Computed values

r2SCAN+rVV10 gives AlI3 (aluminium iodide) in No. 14 a formation enthalpy of -0.74 eV per atom. In experiments on it, the formation enthalpy is -310 kJ/mol, or -0.803 eV/atom (298 K).